Calculated properties

| Formula | Symmetry | Method | Remark | m$_e$* [m0] |
|---|---|---|---|---|
| half-Heusler CdNaAs | - | HSE | doubtful: the gap is so narrow that the bands may be inverted | 0.02 |
| InAg$_2$BSe$_4$ | No. 82 | r²SCAN+D3(BJ) | - | 0.12 |
| InLi$_2$BS$_4$ | No. 82 | HSE | - | 0.42 |
| K$_2$H$_6$GeO$_6$ | No. 148 | r²SCAN | - | 0.43 |
| SrNa$_2$I$_4$ | No. 12 | HSE | - | 0.29 |
| Lu$_2$Ba$_2$O$_5$ | No. 123 | GGA-PBEsol | - | 0.66 |
| NaAlTe2 | P-4m2 | PBEsol+D3(BJ) | - | 0.18 |
| Mg2Cd2SSe2Te | Amm2 | GGA-PBEsol | - | 0.14 |
| ordered K$_{0.75}$Rb$_{0.25}$MgBi | No. 107 | SCAN | - | 0.07 |
| Mg3PBrI2 | Pm | rMGGAC | - | 0.33 |
| Ca2MoO5 | C2 | r²SCAN | doubtful | 3.39 |
| BeZnSi$_2$As$_4$ | No. 82 | r²SCAN | doubtful | 0.31 |